| Compound | Space group | Case | Theory | Result | experiment |
|---|---|---|---|---|---|
| CrVO₃ | R3̄, #148 | - | r²SCAN+rVV10 | D_calc 5.16 g cm⁻³ | - |
| SrPb₂(PF₆)F₅ | P1, #1 | - | LDA | D_calc 5.46 g cm⁻³ | - |
| MgIrGa | Fdd2 | - | r2SCAN | E_f -0.46 eV/atom | - |
| LiSc2Ga | Fm-3m | - | r2SCAN | computed band gap 0.00 eV | - |
| Sr₂NdFe₃O₉ | P3̄c1, #165 | - | r²SCAN+U | atomic volume 11.5 Å³/atom | - |
| Rb₂SiTeO₆ | P3̄1c, #163 | - | r²SCAN+rVV10 | E_f -1.94 eV/atom | - |
| CaEuH4 | P21/m | - | PBE | D_calc 4.30 g cm⁻³; formation energy with respect to competing phases 4 meV per atom; E_coh 2.72 eV/atom | - |
| BaLaMnFeO₆ | I4̄, #82 | - | r2SCAN | E_f -2.67 eV/atom | - |
| PS₄ | P1, #1 | - | r²SCAN+D4 | atomic volume 25.2 Å³/atom | - |
| RbCrH₂O | C2, #5 | - | r2SCAN | E_f -0.91 eV/atom | - |
| NaRuSb | P4/nmm, #129 | nonmagnetic calculation | r2SCAN | shear elastic modulus 27 GPa; E 68 GPa | - |
| YbPdCu₄ | F4̄3m, #216 | - | r2SCAN | E_f -0.30 eV/atom | - |
| Ti2AgGa | I4/mmm | - | optB86b-vdW | atomic volume 16.1 Å³/atom | - |
| K2Ni5P5 | I4/m | - | r²SCAN+rVV10 | atomic volume 18.8 Å³/atom | - |
| Zr₆FeAl₂ | P6̄2m, #189 | - | PBE | K_0 105 GPa | - |
| BaRh2Sn2 | P4/nmm | no spin | r2SCAN | D_calc 8.27 g cm⁻³; E_coh 4.53 eV/atom; N(E_F) 0.675 per eV per atom | - |
| CsCuHg₂I₆ | P2₁, #4 | - | r²SCAN+rVV10 | K_0 13 GPa | - |
| Cr₆Ni₁₆Si₇ | Fm3̄m, #225 | - | r2SCAN | atomic volume 11.6 Å³/atom | - |
| Tl₃VBr₅ | P6₃/mcm, #193 | - | r²SCAN+U | atomic volume 30.7 Å³/atom | - |
| Li2ZrTeO6 | R3 | - | PBE | D_calc 4.94 g cm⁻³; formation energy with respect to competing phases 13 meV per atom; E_coh 5.14 eV/atom | - |
| Fe5Co8Al3 | Pm-3m | - | r2SCAN | computed band gap 0.00 eV | - |
| CaEu₃Ni₄ | Pmm2, #25 | - | r2SCAN | computed band gap 0.00 eV | - |
| LuTiTaO₆ | Pna2₁, #33 | - | r2SCAN | magnetic moment per atom 0.00 μB per atom | - |
| CsRb2As | Fm-3m | - | r²SCAN+rVV10 | atomic volume 37.7 Å³/atom | - |
| CaSm3N | Pm-3m | - | r2SCAN | atomic volume 26.9 Å³/atom | - |
| lead selenide (PbSe) | I4/m, #87 | - | r²SCAN+rVV10 | magnetic moment per atom 0.00 μB per atom | - |
| CaHSBr | P63mc | - | r²SCAN+rVV10 | magnetic moment per atom 0.00 μB per atom | - |
| B1 tantalum carbide | - | - | r2SCAN | E_f -0.69 eV/atom | formation enthalpy = -34.2 kcal/mol, or -0.742 eV/atom (NaCl type, 298 K) |
| indium hydroxide (In(OH)₃) | P31m, #157 | - | r²SCAN+rVV10 | atomic volume 9.8 Å³/atom | - |
| CsAuSe | Cmcm, #63 | - | r2SCAN | E_f -0.89 eV/atom | - |
| Al₂VO₄(PO₄) | P3₂21, #154 | - | r²SCAN+U | D_calc 2.61 g cm⁻³; formation energy with respect to competing phases 21 meV per atom | - |
| KNi₂GeP | P2₁/m, #11 | - | r2SCAN | D_calc 4.31 g cm⁻³; E_coh 3.90 eV/atom; N(E_F) 0.358 per eV per atom | - |